[r²SCAN] Hf₂Zr₂S₃ in P3̄m1, wavelength: 633, thickness: 10: 633 nm reflectivity = 50 %, plasmonic figure of merit −ε′/ε″ at 633 nm = 0.00, CIE 1976 lightness (L*) = 77, red–green coordinate a* = -2, b* = 7, metric chroma (C*) = 8
[GGA-PBEsol] SrAs in P6̄2m, wavelength: 633, thickness: 10: 633 nm reflectivity = 35 %, plasmonic figure of merit −ε′/ε″ at 633 nm = 0.00, CIE 1976 lightness (L*) = 67, red–green coordinate a* = 0.00, b* = -7, metric chroma (C*) = 7
[r2SCAN+rVV10] YCCl in C2/m: 633 nm reflectivity = 37 %, daylight transmittance at a film thickness of 10 nm = 94 %, reflectivity difference ΔR between polarisations at λ = 633 nm = 84 points
[GGA-PBEsol] RbBa2Si2Cl in Cmmm, wavelength: 633, thickness: 10: 633 nm reflectivity = 31 %, plasmonic figure of merit −ε′/ε″ at 633 nm = 0.00, CIE 1976 lightness (L*) = 63, red–green coordinate a* = 1, b* = -8, metric chroma (C*) = 8